PBE gives YLuSc2In2N6 [C2] (at 2 GPa) a cell volume per atom of 12.8 A^3/atom. PBE gives Ti2TaWRu4 [P4/mmm] a cell volume per atom of 15.1 A^3/atom.